Calculated properties

Task: estimate the an optimally tuned hybrid (PBE-based) result for AlGeSe [R-3m].
Answer: tuned fraction of short-range exact exchange 35.4 % and spread Ω of the Wannier function used in the optimal tuning 2.37 Å²

Q: What does an optimally tuned hybrid (PBE-based) give for MgSnN2 [I-42d]?
A: The tuned fraction of short-range exact exchange is 20.1 % and the spread Ω of the Wannier function used in the optimal tuning is 1.42 Å².

Task: estimate the an optimally tuned hybrid (PBE-based) result for PbAs2O6 [P-31m].
Answer: tuned fraction of short-range exact exchange 25.7 % and spread Ω of the Wannier function used in the optimal tuning 0.98 Å²

Task: estimate the an optimally tuned hybrid (PBE-based) result for ScInBr6 [R3].
Answer: tuned fraction of short-range exact exchange 41.4 % and spread Ω of the Wannier function used in the optimal tuning 1.75 Å²

Task: estimate the an optimally tuned hybrid (PBE-based) result for YInSb2O8 [P2/c].
Answer: tuned fraction of short-range exact exchange 27.7 % and spread Ω of the Wannier function used in the optimal tuning 0.95 Å²

Q: What does an optimally tuned hybrid (PBE-based) give for CsICl2 [R-3m]?
A: The tuned fraction of short-range exact exchange is 45.8 % and the spread Ω of the Wannier function used in the optimal tuning is 2.43 Å².

Q: What does an optimally tuned hybrid (PBE-based) give for ZrO(SO4) [I-4m2]?
A: The tuned fraction of short-range exact exchange is 24.8 % and the spread Ω of the Wannier function used in the optimal tuning is 1.29 Å².

Q: What does an optimally tuned hybrid (PBE-based) give for tetragonal Ag2HgI4?
A: The tuned fraction of short-range exact exchange is 37.3 % and the spread Ω of the Wannier function used in the optimal tuning is 7.26 Å².

Q: What does an optimally tuned hybrid (PBE-based) give for Ga4Al2O9 [C2/m]?
A: The tuned fraction of short-range exact exchange is 32.2 % and the spread Ω of the Wannier function used in the optimal tuning is 0.93 Å².

Task: estimate the an optimally tuned hybrid (PBE-based) result for PbBi12O20 sillenite.
Answer: tuned fraction of short-range exact exchange 16.0 % and spread Ω of the Wannier function used in the optimal tuning 1.71 Å²

Q: What does an optimally tuned hybrid (PBE-based) give for KNa(IO3)2 [R3]?
A: The tuned fraction of short-range exact exchange is 28.7 % and the spread Ω of the Wannier function used in the optimal tuning is 2.38 Å².

Task: estimate the an optimally tuned hybrid (PBE-based) result for CaBiS2I [C2/m].
Answer: tuned fraction of short-range exact exchange 45.3 % and spread Ω of the Wannier function used in the optimal tuning 2.94 Å²